Calculated properties

zincblende aluminium arsenide in #216, +1% biaxial strain in the (111) plane, other dimensions held / r²SCAN+D3(BJ) / computed smallest direct gap: 2.419 eV [measured: unstrained AlAs (F-43m): smallest direct gap 3.0 eV (300 K)]
Ba2GeO4 in I4/mmm / DFT-PBEsol / computed smallest direct gap: 2.918 eV
NaHgSbSe<sub>4</sub> in #82 / evGW0@r²SCAN / computed smallest direct gap: 2.565 eV
HfPtSi in #216, -1% uniaxial strain along [001] / SCAN / computed smallest direct gap: 2.404 eV
SrBO<sub>3</sub> in #1, on the lattice of BaBO3 / DFT-HSE06 / computed smallest direct gap: 5.676 eV
Li<sub>3</sub>VSe<sub>2</sub>Te<sub>2</sub> in #35 / LAK / computed smallest direct gap: 1.740 eV
caesium platinide in #225 / LAK / computed smallest direct gap: 1.544 eV
Cs<sub>2</sub>WO<sub>2</sub>S<sub>2</sub> in #15, -2.25% biaxial strain in the (001) plane / DFT-HSE06 / computed smallest direct gap: 3.805 eV
Ag3SO4F in P-43m, -3% uniaxial strain along [110] / r²SCAN+D4 / computed smallest direct gap: 2.217 eV
ordered Mg<sub>0.5</sub>Hg<sub>0.5</sub>Se in #115, +2.4% biaxial strain in the (001) plane / DFT-HSE06 / computed smallest direct gap: 1.481 eV / energy relative to the unstrained cell: 4.824 meV/atom / mean in-plane stress, positive in tension: 1.075 GPa
ordered In<sub>0.25</sub>Al<sub>0.75</sub>Sb<sub>0.5</sub>As<sub>0.5</sub> in #8 / DFT-HSE06 / computed smallest direct gap: 0.645 eV
ordered HgIn<sub>0.5</sub>Al<sub>0.5</sub>I<sub>2</sub> in #1 / N12-SX / computed smallest direct gap: 2.311 eV